With RPBE on r²SCAN geometries, we obtain for In dissolved in trigonal Ta2N [P-31m] (Δμi ≤ 0 and vacancy E_f ≥ 0 as the only bounds on the rich limits, no limits from other compounds) (remark: the same calculation in r2SCAN missed its lab check) an equilibrium Ea for Ta-vacancy-assisted diffusion from the ground-state site, Ta-rich of 5.58 eV and an activation energy for Ta-vacancy-mediated diffusion at equilibrium under N-rich conditions, referenced to the most stable site of 4.40 eV.

With PBEsol on r²SCAN geometries, we obtain for Fe dissolved in trigonal Ta2C [P-3m1] (Δμi ≤ 0 and vacancy E_f ≥ 0 as the only bounds on the rich limits, no limits from other compounds) (remark: the same calculation in r2SCAN missed its lab check) an equilibrium Ea for Ta-vacancy-assisted diffusion from the ground-state site, Ta-rich of 7.99 eV and an activation energy for Ta-vacancy-mediated diffusion at equilibrium under C-rich conditions, referenced to the most stable site of 6.99 eV.

Calculations on Cr dissolved in hexagonal TaSi2 [P6_222] (Δμi ≤ 0 and vacancy E_f ≥ 0 as the only bounds on the rich limits, no limits from other compounds) with optB86b-vdW on r²SCAN geometries (remark: the same calculation in r2SCAN missed its lab check; this route is in doubt) yield an equilibrium Ea for Ta-vacancy-assisted diffusion from the ground-state site, Ta-rich of 8.63 eV and an activation energy for Ta-vacancy-mediated diffusion at equilibrium under Si-rich conditions, referenced to the most stable site of 7.25 eV.